Formula & Symmetry & System & Method & Remark & Defect density required to reduce the lattice thermal conductivity by 10% at room temperature [cm⁻³] & Defect density required to reduce the lattice thermal conductivity by 50% at room temperature [cm⁻³] \\
\hline
4H-SiC & P63mc & interstitial H, 4H polytype, charge +1, no free-carrier scattering, averaged over directions & HSE06 (partly with r²SCAN force constants) + T-matrix and Boltzmann transport & the same calculation in r2SCAN missed its lab check on dopants that give free carriers; the defect's scattering is probably a little low; rough, as an atom is too loosely held to be harmonic & 3.1e+18 & 1.1e+20 \\